Simulation summary

Ba2CuZn in #160 / DFT (r2SCAN) / volume: 37.8 Å³/atom